Simulation summary

tetragonal Ga6NiY in P4/mmm by DFT (r2SCAN) => ratio of absorption cross-section to particle volume for a small sphere suspended in water at wavelengths of 400 to 700 nm 11 μm²/μm³, ratio of absorption cross-section to particle volume for a small sphere suspended in water at wavelengths of 700 to 1350 nm 4.4 μm²/μm³
tetragonal Ga3Zn4PtCa2 in P-4m2 by DFT (r2SCAN) => R(450 nm) 54 %, R(550 nm) 65 %, R(633 nm) 61 %, R(650 nm) 62 %
trigonal VNaTeO6 in P-31c by DFT (r2SCAN) => electron effective mass mn* (density of states) 2.6 m₀, NC (300 K) 1.1e+20 per cm³, CB1–CB2 separation 0.00 eV, hole eff. mass 5.2 m₀, hole density-of-states effective mass 16 m₀, effective density of states at the valence band edge at 300 K 1.7e+21 per cm³
La4Ni3Ru in Pmm2 by DFT (r2SCAN) (remark: metallic, and in good metals electrons carry most of the heat) => B/G ratio 5.87, longitudinal sound velocity 2.96 km s⁻¹, shear wave velocity 1.10 km s⁻¹, Debye sound velocity vD 1.25 km s⁻¹, Debye characteristic temperature 131 K, κph,min 0.36 W/(m K)